Calculations on an O atom (bonded to 1 In and 2 Zn at 1.87 to 2.06 Å) in low-density a-InGaZnO4 model with ρ = 4.75 g·cm⁻³ (quenched structure 4, no defects) with HSE06 on r2SCAN geometries (remark: such values missed their lab check; a learned potential made the glass) yield an electric quadrupole coupling constant C_Q of the O-17 nucleus of 5.47 MHz.